First-principles data

OH/H-terminated Ge(100)-(2×1) (one of each per dimer, all OH on the same side of the dimer row), surface O atom (bonded to Ge, and to Al of the adsorbate; 0.1 Å above the adsorbate-free surface's top heavy atom) beside the adsorbed product of the step O-H* + AlCl3 → O-AlCl2* + HCl, areal coverage of 0.78 per square nanometer by r2SCAN ΔSCF on r2SCAN+rVV10 geometries (remark: its lab check passed, but had no case like this; the product may have lower forms) -> core-level O 1s binding energy (from the vacuum level of the adsorbate-free surface, calibrated to one measured line) 534.65 eV
amorphous InGaZnO4 with 6.9 OH per nm², O atom (in C2H6GaO; bonded to H and Ga, and to Ga of the surface; donating an H bond to O) of the adsorbed product of the step O-GaEt2* + H2O → O-GaEt(OH)* + C2H6 (earlier: GaEt3 binds at O-H and loses Et as C2H6), coverage 0.86 per nm² by r2SCAN ΔSCF on r2SCAN+rVV10 geometries (remark: its lab check passed, but had no case like this; one small patch, and a learned potential made the glass; the surface is metastable, as it has a lower form; the product may have lower forms) -> core-level O 1s binding energy (from the vacuum level of the adsorbate-free surface, calibrated to one measured line) 536.31 eV, core-level O 1s binding-energy shift (relative to the substrate's own line) 1.77 eV, initial-state part of the O 1s shift (relative to the substrate's own line) 0.60 eV, final-state (screening) part of the O 1s shift (relative to the substrate's own line) 1.17 eV
adsorbate-free Cu(111), O atom (in OH; bonded to H, and to 3 Cu of the surface) of reacted HNO3 (split into NO2 (on Cu) and OH (on Cu)), areal coverage of 1.14 per square nanometer by RPBE ΔSCF on r2SCAN+rVV10 geometries (remark: other products may be lower) -> core-level O 1s binding energy (from the Fermi level, calibrated to one measured line) 531.04 eV
adsorbate-free Ru(0001), O atom (in CO; bonded to C) of the adsorbed product of the step W(CO)6 → W(CO)5* + CO*, areal coverage of 0.99 per square nanometer by RPBE ΔSCF on r2SCAN+rVV10 geometries (remark: its lab check passed, but had no case like this; the product may have lower forms) -> core-level O 1s binding energy (from the Fermi level, calibrated to one measured line) 531.69 eV